First-principles data

Q: What does HSE06 on r2SCAN geometries give for an O atom (bonded to 2 In and 2 Zn at 1.95 to 2.39 Å) in In-Zn-O in the amorphous phase (In:Zn at. ratio 1:2) (no defects, quench #6) (remark: such values missed their lab check; a learned potential made the glass)?
A: The nuclear quadrupole coupling constant C_Q of ¹⁷O is 2.78 MHz.

Task: estimate the r2SCAN meta-GGA result for an O atom (bonded to 2 In and 2 Zn; 3.35 Å from the defect) at an O vacancy (charge +2; the missing O was bonded to 3 In and 1 Zn; nearest metals In at 2.0 Å, Zn at 2.4 Å, In at 2.5 Å, In at 2.6 Å and Zn at 3.2 Å) in In-Zn-O in the amorphous phase (In:Zn at. ratio 2:1) (remark: such values missed their lab check; a learned potential made the glass).
Answer: nuclear quadrupole coupling constant C_Q of ¹⁷O 2.51 MHz and EFG tensor asymmetry 0.09

Task: estimate the r2SCAN meta-GGA result for an O atom (bonded to 3 In and 1 Ga at 1.94 to 2.26 Å) in amorphous oxide with a metal composition of In:Ga:Zn = 3:1:1 (no defects, quench #5) (remark: such values missed their lab check; a learned potential made the glass).
Answer: nuclear quadrupole coupling constant C_Q of ¹⁷O 2.30 MHz and EFG tensor asymmetry 0.57

Q: What does r2SCAN meta-GGA give for an O atom (bonded to 1 Ga and 3 Zn; 3.39 Å from the defect) at interstitial H (charge -1; as a hydroxyl; nearest metals Zn at 2.4 Å, Zn at 2.5 Å, Zn at 2.6 Å, Zn at 2.6 Å and Ga at 3.2 Å) in Ga-Zn-O in the amorphous phase (Ga:Zn at. ratio 1:2) (remark: such values missed their lab check; a learned potential made the glass; metals trap two of the electrons, and in HSE06 such forms are almost never as stable as charge +1; includes a lasting rearrangement of the glass; the sign means little, as η is near 1)?
A: The nuclear quadrupole coupling constant C_Q of ¹⁷O is -1.89 MHz and the EFG tensor asymmetry is 0.90.

Q: What does LAK on r2SCAN geometries give for an O atom (bonded to 1 In and 2 Ga; 3.27 Å from the defect) at interstitial H (charge -1; as a hydroxyl; nearest metals Zn at 2.4 Å, Ga at 2.4 Å, Zn at 2.4 Å, Zn at 2.7 Å and Ga at 3.1 Å) in amorphous oxide with a metal composition of In:Ga:Zn = 2:1:3 (remark: such values missed their lab check; a learned potential made the glass; it may ionize in a larger cell; metals trap two of the electrons, and in HSE06 such forms are almost never as stable as charge +1)?
A: The nuclear quadrupole coupling constant C_Q of ¹⁷O is 4.39 MHz.

Q: What does r2SCAN meta-GGA give for an O atom (bonded to 3 In at 2.04 to 2.13 Å) in amorphous In-Ga-Zn oxide (In:Ga:Zn = 4:1:1) (defect-free, quenched sample 7) (remark: such values missed their lab check; a learned potential made the glass)?
A: The nuclear quadrupole coupling constant C_Q of ¹⁷O is 4.99 MHz and the EFG tensor asymmetry is 0.14.

Task: estimate the HSE06 on r2SCAN geometries result for an O atom (bonded to 1 In and 2 Ga; 2.60 Å from the defect) at interstitial H (charge -1; as H on metal; nearest metals In at 1.8 Å, In at 2.0 Å, Ga at 2.8 Å, Ga at 2.8 Å and In at 3.2 Å) in amorphous In-Ga oxide (In:Ga = 1:5) (remark: such values missed their lab check; a learned potential made the glass; usually not the lowest form at this charge; includes a lasting rearrangement of the glass).
Answer: nuclear quadrupole coupling constant C_Q of ¹⁷O 5.06 MHz

Task: estimate the HSE06 on r2SCAN geometries result for an O atom (bonded to 3 Ga; 2.84 Å from the defect) at an O vacancy (charge +2; the missing O was bonded to 3 Ga; nearest metals Ga at 1.9 Å, Ga at 2.1 Å, Ga at 2.4 Å, Ga at 3.1 Å and In at 3.3 Å) in In-Ga-O in the amorphous phase (In:Ga at. ratio 1:2) (remark: such values missed their lab check; a learned potential made the glass).
Answer: nuclear quadrupole coupling constant C_Q of ¹⁷O 6.61 MHz